formula	space group	system	functional	remark	result
Pd₂Si	P6̄2m, No. 189	osmium impurity atoms dissolved, chemical potentials bounded by the elemental phases or spontaneous vacancy formation, competing compounds not considered	r2SCAN	not checked against measurements; this route is in doubt	equilibrium activation energy of diffusion as an interstitial, from its most stable site (Pd-rich) 2.58 eV; equilibrium activation energy of diffusion as an interstitial, from its most stable site (Si-rich) 3.62 eV
IrO2	P42/mnm	dissolved Ag, rich limits set by the pure elements or spontaneous vacancies, ignoring other compounds	optB86b-vdW on r2SCAN geometries	not checked against measurements; this route is in doubt	equilibrium activation energy of diffusion as an interstitial, from its most stable site (Ir-rich) 3.02 eV; equilibrium activation energy of diffusion as an interstitial, from its most stable site (O-rich) 5.85 eV
Nb₂N	P3̄1m, No. 162	titanium impurity atoms dissolved, chemical potentials bounded by the elemental phases or spontaneous vacancy formation, competing compounds not considered	r2SCAN	not checked against measurements	equilibrium activation energy of diffusion as an interstitial, from its most stable site (Nb-rich) 7.38 eV; equilibrium activation energy of diffusion as an interstitial, from its most stable site (N-rich) 8.96 eV
Mo₂C	Pbcn, No. 60	zinc impurity atoms dissolved, chemical potentials bounded by the elemental phases or spontaneous vacancy formation, competing compounds not considered	RPBE on r2SCAN geometries	not checked against measurements	equilibrium activation energy of diffusion as an interstitial, from its most stable site (Mo-rich) 4.23 eV; equilibrium activation energy of diffusion as an interstitial, from its most stable site (C-rich) 4.51 eV
NbC	Fm3̄m, No. 225	rhodium impurity atoms dissolved, chemical potentials bounded by the elemental phases or spontaneous vacancy formation, competing compounds not considered	r2SCAN	not checked against measurements; this route is in doubt	equilibrium activation energy of diffusion as an interstitial, from its most stable site (Nb-rich) 6.32 eV; equilibrium activation energy of diffusion as an interstitial, from its most stable site (C-rich) 6.39 eV
VN	P6̄m2, No. 187	silver impurity atoms dissolved, chemical potentials bounded by the elemental phases or spontaneous vacancy formation, competing compounds not considered	RPBE on r2SCAN geometries	not checked against measurements; this route is in doubt	equilibrium activation energy of diffusion as an interstitial, from its most stable site (V-rich) 9.21 eV; equilibrium activation energy of diffusion as an interstitial, from its most stable site (N-rich) 11.15 eV
MoN	Pnma, No. 62	platinum impurity atoms dissolved, chemical potentials bounded by the elemental phases or spontaneous vacancy formation, competing compounds not considered	optB86b-vdW on r2SCAN geometries	not checked against measurements; the perfect host can distort, which makes this less sure; this route is in doubt	equilibrium activation energy of diffusion as an interstitial, from its most stable site (Mo-rich) 6.78 eV; equilibrium activation energy of diffusion as an interstitial, from its most stable site (N-rich) 7.85 eV
ZrSi₂	Cmcm, No. 63	rhodium impurity atoms dissolved, chemical potentials bounded by the elemental phases or spontaneous vacancy formation, competing compounds not considered	PBEsol on r2SCAN geometries	not checked against measurements	equilibrium activation energy of diffusion as an interstitial, from its most stable site (Zr-rich) 3.26 eV; equilibrium activation energy of diffusion as an interstitial, from its most stable site (Si-rich) 3.01 eV
Ta₄N₅	I4/m, No. 87	iridium impurity atoms dissolved, chemical potentials bounded by the elemental phases or spontaneous vacancy formation, competing compounds not considered	RPBE on r2SCAN geometries	not checked against measurements	equilibrium activation energy of diffusion as an interstitial, from its most stable site (Ta-rich) 6.60 eV; equilibrium activation energy of diffusion as an interstitial, from its most stable site (N-rich) 5.18 eV
ZrN	Fm3̄m, No. 225	beryllium impurity atoms dissolved, chemical potentials bounded by the elemental phases or spontaneous vacancy formation, competing compounds not considered	RPBE on r2SCAN geometries	not checked against measurements	equilibrium activation energy of diffusion as an interstitial, from its most stable site (Zr-rich) 4.21 eV; equilibrium activation energy of diffusion as an interstitial, from its most stable site (N-rich) 5.34 eV
TiSi	Pnma, No. 62	rhenium impurity atoms dissolved, chemical potentials bounded by the elemental phases or spontaneous vacancy formation, competing compounds not considered	RPBE on r2SCAN geometries	not checked against measurements	equilibrium activation energy of diffusion as an interstitial, from its most stable site (Ti-rich) 5.06 eV; equilibrium activation energy of diffusion as an interstitial, from its most stable site (Si-rich) 5.61 eV
TiC	Fm-3m	dissolved Os, rich limits set by the pure elements or spontaneous vacancies, ignoring other compounds	r2SCAN	not checked against measurements	equilibrium activation energy of diffusion as an interstitial, from its most stable site (Ti-rich) 7.95 eV; equilibrium activation energy of diffusion as an interstitial, from its most stable site (C-rich) 8.75 eV
Ti₅Si₃	P6₃/mcm, No. 193	niobium impurity atoms dissolved, chemical potentials bounded by the elemental phases or spontaneous vacancy formation, competing compounds not considered	r2SCAN	not checked against measurements	equilibrium activation energy of diffusion as an interstitial, from its most stable site (Ti-rich) 3.63 eV; equilibrium activation energy of diffusion as an interstitial, from its most stable site (Si-rich) 4.94 eV